Calculated properties

r²SCAN run on GaNb2Ta (P4/mmm) finished: mass density = 10.56 g/cm^3, mean nearest-neighbour distance = 2.808 Å, cell parameter a = 3.389 Å, lattice parameter c = 5.976 Å, average distance from the Nb site to its 14 nearest neighbors = 3.009 Å
r²SCAN run on PtRu3 (Pm-3m) finished: mass density = 14.81 g/cm^3, mean nearest-neighbour distance = 2.703 Å, cell parameter a = 3.823 Å, mean Pt–neighbor distance (12 nearest neighbors) = 2.703 Å, mean Ru–neighbor distance (12 nearest neighbors) = 2.703 Å
r²SCAN+D3(BJ) run on monoclinic GaTe (C2/m) finished: mean Ga–neighbor distance (4 nearest neighbors) = 2.606 Å
GGA-PBEsol run on AlBGaP3 (Imm2) finished: V/N = 17.1 A^3/atom